Simulation summary

We ran GGA-PBE on Ga3SbS4 in I4/mmm ((001) biaxial strain, ε = -1.5%) and found that its strain energy is 3.937 meV per atom and its mean in-plane stress (negative in compression) is -2.060 GPa.